HISS + transition-state theory with a kT/h prefactor predicts that Si_db (back-bonded to two Si and one O) in the vicinity of the interface of HfO2/SiO2 on a Si(001) substrate (model no. 2) (0.5 Å into the Si from interface 1, the upper (001) face of Si against SiO2, total charge -1, reaction: Si-H + H in a bond of the channel → bare Si + H2) (remark: one path at one site in one model; the bonds that change differ from those named; an end point may not be fully relaxed; the products have a lower arrangement; the same calculation in HSE06 missed its lab check) has a common logarithm of the zero-point-corrected back-reaction rate in s⁻¹ at 125 °C of -1.1 and a common logarithm of the zero-point-corrected back-reaction rate in s⁻¹ at 400 °C of 4.8.
HISS + transition-state theory with a kT/h prefactor gives a Si dangling bond (backed by three Si) near the interface of HfO2 on Si(001) (0.6 Å into the Si from interface 1, the upper (001) face of Si against HfO2, total charge +1, reaction: Si-H → bare Si + H in a nearby bond) (remark: one path at one site in one model; the same calculation in HSE06 missed its lab check) a common logarithm of the zero-point-corrected back-reaction rate in s⁻¹ at 125 °C of -0.6 and a common logarithm of the zero-point-corrected back-reaction rate in s⁻¹ at 400 °C of 5.2.